DFT results

According to PET-MAD-S 1.6 (machine-learned potential), PdAu2 (I4/mmm) has an atomic volume of 16.8 Å³ per atom.
According to LDA, the AlNiRuTi(110) surface (P4mm) (6.4 Å slab) has an electron work function of 4.83 eV.
According to GGA-PBE, a (0001) film of Ti (about 14 Å thick, with Co for the outermost Ti) has a calculated band-gap energy of 0.00 eV.
According to SevenNet-l3i5 (machine-learned potential), a neutral S vacancy (next to 3 Cd and 1 Mg) in MgCd2ZnS4 (Pm) (32-atom cell, from the pure elements) has a formation energy E_f of 2.35 eV.
According to PET-OMAD-S (machine-learned potential), the CoNiSi2(100) surface (P2_1) (8.9 Å slab) has a surface energy σ of 2.09 J/m2.
At the SevenNet-0 (machine-learned potential) level, ordered GaP0.5Sb0.5 (P3m1) shows an atomic volume of 24.9 Å³ per atom.
According to PBE+D3(BJ), a 2D sheet of H2Mg2O3 (P-3m1) (2-layer slab) has a separation of the outermost nuclei along the surface normal of 13.73 Å and a mean interlayer d-spacing of 7.267 Å.
At the SevenNet-0 (machine-learned potential) level, CoMo (P4/mmm) shows a formation energy from the elements of 0.03 eV per atom.
According to GGA-PBEsol, Ni3Sn (P6_3/mmc) has a lattice parameter a of 5.227 Å, a lattice constant c of 4.195 Å, a density of 9.861 g/cc, an average nearest-neighbor distance ⟨dNN⟩ of 2.532 Å and a minimum interatomic distance of 2.505 Å. Experimentally, it has a = 5.29 Å (hP8).
At the LDA level, the neutral point defect Se_{S} (site 5 of 5) in Cd6S5Se (P3m1) (36-atom supercell) shows a calculated maximum bandgap in the neighbourhood of the Fermi energy of 0.508 eV and a calculated gap between the highest occupied and lowest unoccupied levels of 0.508 eV.
According to GGA-PBEsol, As2Cu2Mg3Te (P4/mmm) has a lattice parameter a of 3.987 Å and a lattice constant c of 9.415 Å.
According to GGA-PBE, the neutral point defect Va_{In} (10-fold site) in Co2In9K (P6/mmm) (24-atom supercell) has a density of electronic states g(E) within roughly 0.4 eV on either side of the Fermi level of 0.525 states/eV per atom.